First-principles data

Ag2CdSiSe4 (space group No. 121) was studied in r²SCAN+rVV10, where its isochoric specific heat at 298 K equals 0.279 J/(g K). Within r²SCAN, Y4N2Te2S (space group No. 12) is found to have an isochoric specific heat at 298 K of 0.296 J/(g K). Within r²SCAN, Sr2InGaS5 (space group No. 36) is found to have an isochoric specific heat at 298 K of 0.399 J/(g K). Li2SiO3 (space group No. 36) was studied in r²SCAN, where its isochoric specific heat at 298 K equals 1.08 J/(g K). Within r²SCAN+rVV10, CsBi2CuS4 (space group No. 36) is found to have an isochoric specific heat at 298 K of 0.256 J/(g K). Within r²SCAN, MgSbAsO6 (space group No. 163) is found to have an isochoric specific heat at 298 K of 0.492 J/(g K). CrTiO3 (space group No. 1) was studied in r²SCAN+U, where its isochoric specific heat at 298 K equals 0.619 J/(g K). Within r²SCAN+U, quadruple perovskite YMn3Al4O12 is found to have an isochoric specific heat at 298 K of 0.625 J/(g K). CdCo(AsO4)(OH) (space group No. 62) was studied in r²SCAN+U, where its isochoric specific heat at 298 K equals 0.479 J/(g K). Within r²SCAN+rVV10, MgGa2TeSe3 (space group No. 1) is found to have an isochoric specific heat at 298 K of 0.311 J/(g K). CdV2O6 (space group No. 12) was studied in r²SCAN, where its isochoric specific heat at 298 K equals 0.531 J/(g K). Within r²SCAN+rVV10, AgInSeS (space group No. 24) is found to have an isochoric specific heat at 298 K of 0.282 J/(g K). Cu3PS4 (space group No. 121) was studied in r²SCAN, where its isochoric specific heat at 298 K equals 0.504 J/(g K). Na2PtO3 (space group No. 70) was studied in r²SCAN, where its isochoric specific heat at 298 K equals 0.406 J/(g K). Within r²SCAN+rVV10, Pb15TiO17 (space group Pmm2) is found to have an isochoric specific heat at 298 K of 0.209 J/(g K). Within r²SCAN+rVV10, Ba2SnTe2S2 (space group No. 11) is found to have an isochoric specific heat at 298 K of 0.234 J/(g K).